According to PBEsol, Pt2Si2Sr (I4/mmm) has a crystal density of 9.76 g/cm³ and a N(E_F) of 0.51 per eV per atom.
According to r2SCAN, B2OsW3 (Fmm2) has a crystal density of 17.64 g/cm³, a decomposition energy (negative if stable) of 64 meV/atom, a cohesive energy (E_coh) of 7.61 eV per atom and a N(E_F) of 0.62 per eV per atom.
According to r2SCAN+rVV10, ZnGeSbP (P2221) has a crystal density of 5.13 g/cm³, a decomposition energy (negative if stable) of 37 meV/atom and a cohesive energy (E_coh) of 3.15 eV per atom.
At the r2SCAN level, F6Pb2Sn (Aem2) shows a crystal density of 7.00 g/cm³, a decomposition energy (negative if stable) of 1 meV/atom and a cohesive energy (E_coh) of 4.09 eV per atom.
According to r2SCAN, ScIrTe (F-43m) has a crystal density of 9.68 g/cm³, a decomposition energy (negative if stable) of 73 meV/atom and a cohesive energy (E_coh) of 5.49 eV per atom.
At the r2SCAN+rVV10 level, Li4TiCuP3 (Imm2) shows a crystal density of 2.73 g/cm³, a decomposition energy (negative if stable) of 39 meV/atom and a cohesive energy (E_coh) of 3.69 eV per atom.
According to r2SCAN+rVV10, KO3V (P4mm) has a crystal density of 3.56 g/cm³, a decomposition energy (negative if stable) of 67 meV/atom and a cohesive energy (E_coh) of 5.38 eV per atom. In the lab, KO3V (orthorhombic, Pbcm) shows a density of 2.9 g/cm³ (directly measured).
According to r2SCAN, Sc3Ga5O12 (Pc) has a crystal density of 5.06 g/cm³, a decomposition energy (negative if stable) of 22 meV/atom and a cohesive energy (E_coh) of 5.75 eV per atom.
At the r2SCAN+rVV10 level, O3SeTl2 (P-3) shows a crystal density of 7.43 g/cm³, a decomposition energy (negative if stable) of 33 meV/atom and a cohesive energy (E_coh) of 3.56 eV per atom.
At the r2SCAN+rVV10 level, CsNbSe2S (Cmc21) shows a crystal density of 4.67 g/cm³ and a cohesive energy (E_coh) of 4.42 eV per atom.
According to optB86b-vdW, LuTiO3Br (C2/m) has a crystal density of 6.41 g/cm³.
According to r2SCAN+rVV10, BMgO4Sb (Pnma) has a crystal density of 4.30 g/cm³, a decomposition energy (negative if stable) of 17 meV/atom and a cohesive energy (E_coh) of 5.54 eV per atom.